First-principles data

| crystal | symmetry | system | functional | remark | result |
|---|---|---|---|---|---|
| WMo₂TiSe₈ | P6̄m2, no. 187 | neutral missing Mo atom, 36-atom supercell | PBE+D3(BJ) | - | DOS within ~0.4 eV of EF 0.440 states/eV per atom |
| HfZrSe₂Te₂ | P3m1, no. 156 | I at the Se position (next to 3 Hf), 1-in-8 replacement | PBE+D3(BJ) | doubtful | DOS within ~0.4 eV of EF 0.279 states/eV per atom |
| IrMoO₅ | Amm2, no. 38 | - | PBE | - | DOS within ~0.4 eV of EF 0.320 states/eV per atom |
| Ti₃S₅Se | P3m1, no. 156 | - | GFN1-xTB (tight binding) | doubtful: it relaxed to a cell whose proportions differ from the given one's by over 8% | DOS within ~0.4 eV of EF 0.663 states/eV per atom |
| MgY₂Ge₂ | P4/mbm, no. 127 | - | LDA | - | DOS within ~0.4 eV of EF 0.319 states/eV per atom |
| LaAc₃ | Pm3̄m, no. 221 | - | r2SCAN | - | DOS within ~0.4 eV of EF 1.611 states/eV per atom; ΔE_mix vs. Fm3̄m Ac and Fm3̄m La 8.882 meV atom⁻¹ |
| CsCl-type LiAg | Pm3̄m, no. 221 | - | r2SCAN | doubtful | DOS within ~0.4 eV of EF 0.249 states/eV per atom |
| Si₃C | P4̄m2, no. 115 | biaxially strained by +1.2% in the (001) plane | WC | - | DOS within ~0.4 eV of EF 0.139 states/eV per atom |
| Ta₃NbSi₄C₈ | P3m1, no. 156 | - | r2SCAN | - | DOS within ~0.4 eV of EF 0.220 states/eV per atom |
| WPtS₃Te | P3m1, no. 156 | neutral native Pt interstitial, 24-atom supercell | r2SCAN+rVV10 | - | DOS within ~0.4 eV of EF 0.383 states/eV per atom |
| TiPdSi₂ | Pmn2₁, no. 31 | neutral missing Ti atom, 32-atom supercell | PBE | - | DOS within ~0.4 eV of EF 0.444 states/eV per atom |
| full-Heusler LiPd₂Ge | - | neutral Li antisite on the Pd site, 32-atom supercell | r2SCAN+D3(BJ) | doubtful: the average over energy may be far from the value at the Fermi level itself, and can even change the other way | DOS within ~0.4 eV of EF 0.369 states/eV per atom |
| LiMnAs | P4/nmm | neutral C interstitial, 24-atom cell | r2SCAN | - | DOS within ~0.4 eV of EF 0.077 states/eV per atom; total spin magnetic moment of the cell 0.000 μB; max. atomic spin moment ms 3.778 μB |
| HfTiSi3Ge | Cm | Mg substituting for Ti (site 1 of 2), 1 in 4 | optB88-vdW | - | DOS within ~0.4 eV of EF 0.254 states/eV per atom |
| Ba5Al9 | R-3m | - | LAK | - | DOS within ~0.4 eV of EF 0.411 states/eV per atom |
| ZrTa₂WC₄ | Cmmm, no. 65 | - | PBE | - | DOS within ~0.4 eV of EF 0.317 states/eV per atom |
| Si₄GeC₃ | P4̄3m, no. 215 | neutral C antisite on the Ge site, 32-atom supercell | BLYP | - | DOS within ~0.4 eV of EF 0.060 states/eV per atom |
| ordered WSe₀.₅Te₁.₅ | Pm, no. 6 | - | r2SCAN | - | DOS within ~0.4 eV of EF 0.226 states/eV per atom |
| Ba₃Ac | P6₃/mmc, no. 194 | - | r2SCAN | - | DOS within ~0.4 eV of EF 1.757 states/eV per atom |
| NbW₂MoS₈ | P6̄m2, no. 187 | Sb at the S position (site 4 of 4), 3.12% Sb-doped | optB88-vdW | - | DOS within ~0.4 eV of EF 0.181 states/eV per atom |
| ordered Ba₀.₅Sr₀.₅Si₂ | P2/m, no. 10 | neutral missing Ba atom, 24-atom supercell | PBE | - | DOS within ~0.4 eV of EF 0.351 states/eV per atom |
| molybdenum phosphide | Amm2, no. 38 | neutral native P interstitial, +2% biaxial strain in the (101̄0) plane, 32-atom supercell | PBE | - | DOS within ~0.4 eV of EF 0.458 states/eV per atom |
| Ti₁₂AlIn₃N₄ | Im3̄m, no. 229 | - | PBE | - | DOS within ~0.4 eV of EF 1.025 states/eV per atom; formation energy referenced to the Pm3̄m phases of Ti₃AlN and Ti₃InN 1.457 meV atom⁻¹ |
| ordered NbS₁.₅Se₀.₅ | P3m1, no. 156 | Ta at the Nb position (site 4 of 4), 25% Ta-doped | rev-vdW-DF2 | doubtful | DOS within ~0.4 eV of EF 0.674 states/eV per atom |
| HgPb₃S₄ | Pm3̄m, no. 221 | - | PBEsol | - | DOS within ~0.4 eV of EF 0.178 states/eV per atom; polycrystalline shear modulus in the Voigt-Reuss-Hill approximation 26.94 GPa; VRH Young's modulus 70.65 GPa; frequency of the highest optical mode at Γ in the computed cell 151.2 cm⁻¹ |
| A15 Mo₃Ge | Pm3̄n, no. 223 | Ga at the Ge position, 1-in-8 replacement | r2SCAN | - | DOS within ~0.4 eV of EF 0.478 states/eV per atom |
| AuSb2 | Pa-3 | Bi substituting for Sb, 1 in 16 | PBEsol | - | DOS within ~0.4 eV of EF 0.408 states/eV per atom |
| Hf₂V₂GeSi | P4mm, no. 99 | neutral Ge antisite on the Si site, 24-atom supercell | LDA | - | DOS within ~0.4 eV of EF 0.460 states/eV per atom |
| Co3Ni2Si10 | C2/m | Zn substituting for Si (site 5 of 5), 1 in 30 | PBE | - | DOS within ~0.4 eV of EF 0.250 states/eV per atom |
| WMo | Ama2 | - | MS2 | - | DOS within ~0.4 eV of EF 0.509 states/eV per atom |
| Ta2NbN3 | P-6m2 | P substituting for N (next to 3 Nb and 3 Ta), 1 in 12 | PBE | - | DOS within ~0.4 eV of EF 0.097 states/eV per atom |
| niobium monosulfide | P6̄m2, no. 187 | Ta at the Nb position, 25% Ta-doped | PBEsol | - | DOS within ~0.4 eV of EF 0.579 states/eV per atom |